Simulation summary

- WTaTiC3 [P-6]: DFT-HSE06 E_form -0.14 eV/atom
- MgV2O6 [C2/m]: DFT-HSE06 E_form -2.54 eV/atom; vs experiment: formation enthalpy = -2200.5 kJ/mol (298 K)
- ScAlWO6 [P312]: DFT-PBEsol E_form -2.82 eV/atom
- Cu2CdPbS2Se2 [Fmm2]: LAK (remark: doubtful: it includes the strain energy of another functional's geometry) E_form -0.46 eV/atom
- Ca2Mg3Cu [R-3m]: r2SCAN+D4 E_form -0.03 eV/atom
- rhombohedral Ba2BiTaO6: r2SCAN+D3(BJ)-ATM E_form -2.81 eV/atom
- Cd2PCl2 [C2/m]: WC E_form -0.70 eV/atom
- Cu2GaAlSe4 [I-4]: DFT-HSE06 E_form -0.72 eV/atom
- AuCu6Ge [P-6m2]: DFT (LDA) E_form -0.03 eV/atom
- Sn3PbSi2 [Imm2]: optB88-vdW E_form 0.23 eV/atom
- VW2S4 [C2/m]: DFT-HSE06 E_form -0.87 eV/atom
- NbMoAl10 [P312]: DFT-PBEsol E_form -0.23 eV/atom
- Sc2RuNi [P4/mmm]: OFR2 E_form -0.56 eV/atom
- RbNaAuBi [Ama2]: PET-OMAD-S (machine-learned potential) E_form -0.32 eV/atom
- Li2YLuS4 [I-4m2]: DFT (LDA) E_form -1.99 eV/atom
- NaTlO [R-3m]: r2SCAN+rVV10 E_form -1.08 eV/atom
- LiBa2TiO6 [Fm-3m]: r2SCAN+rVV10 (remark: doubtful: a missing or small moment may come from starting with too little spin, or none) E_form -2.47 eV/atom
- In3SbTe2 [P-3m1]: PET-OMat-S (machine-learned potential) E_form -0.20 eV/atom
- Zr2ZnAl [P4/mmm]: optB88-vdW (remark: doubtful: it includes the strain energy of another functional's geometry) E_form -0.37 eV/atom
- MnSi2 [P4/mmm]: DFT-r2SCAN E_form -0.20 eV/atom
- Ba2Pt2Zn [Immm]: r2SCAN+D3(BJ)-ATM E_form -0.74 eV/atom
- CoPtB2 [Amm2]: WC (remark: doubtful: it includes the strain energy of another functional's geometry) E_form -0.13 eV/atom
- TiIr3O8 [R-3]: DFT-HSE06 (remark: doubtful: it includes the strain energy of another functional's geometry) E_form -1.19 eV/atom
- Hf2Co [I4/mcm]: rVV10 E_form -0.30 eV/atom